First-principles data

transition-state theory on optB88-vdW//r²SCAN+rVV10 gives RuO4 adsorbed on a full inhibitor layer of acetic acid (bound by AcOH + OH* → C2H3O2* + H2O; 3.4 per nm²) on amorphous SiO2 with 4.1 OH per nm² (1.45 nm² cell, gas at 10 Pa) (remark: not checked against measurements; one patch of a glass that a learned potential made; the slab has a lower form; with estimated vibrations) a log10 of the equilibrium site occupancy (fraction of sites) by the intact molecule at 250 °C, neglecting reactions of -6.2.